DFT results

Formula	Space group	Case	Functional	Remark	Result
SiH$_2$I$_2$ adsorbed on Ni-terminated δ-Ni$_2$Si(100) (axes b < a < c)	-	-	RPBE//rev-vdW-DF2	the same calculation in rev-vdW-DF2 missed its lab check; an adsorbate has partly split; some starts fell apart, so it may be short-lived	adsorption energy E$_{ads}$ (negative = bound) -1.35 eV; formation energy relative to HI(g), SiH$_4$(g) and H$_2$(g) -2.57 eV
amorphous InGaZnO4 (cooled at 270 K/ps)	-	O atom (bonded to 1 Ga and 2 Zn; 2.60 Å from the defect) at interstitial H (charge -1; as H on metal; nearest metals Zn at 1.6 Å, In at 1.8 Å, Ga at 2.5 Å, Zn at 3.0 Å and In at 3.2 Å)	r2SCAN	such values missed their lab check; a learned potential made the glass; usually not the lowest form at this charge	nuclear quadrupole coupling constant C_Q of ¹⁷O 4.89 MHz; electric field gradient asymmetry parameter 0.59
cubic CoAl (cobalt monoaluminide)	Pm-3m, no. 221	freestanding 1-nm-thick (110)-oriented thin film, 5 atomic layers	PBEsol	-	density of states at the Fermi level 0.618 states/(eV atom)
NO adsorbed on Mo(111)	-	1.2 nm² cell	rev-vdW-DF2	the surface itself rearranges	mean energy of adsorption per adsorbed species at 15.8 nm⁻² (more negative = stronger binding, zero = unbound) -2.63 eV